[LAK on r2SCAN geometries] amorphous InGaZnO₄ (a-InGaZnO₄), H atom (neighbours Ga at 2.09 Å (which has 3 O); nearest O at 2.67 and 2.75 Å; H at 0.774 Å) at an O vacancy holding two H (charge +1; as H2; the missing O was bonded to 2 In and 1 Ga; nearest metals In at 2.1 Å, Ga at 2.3 Å, In at 3.0 Å, Ga at 3.7 Å and Ga at 3.8 Å) (remark: a learned potential made the glass; it may ionize in a larger cell; this form is never the stable one in HSE06): net s spin on the atom (in its PAW sphere) = -0.003 electrons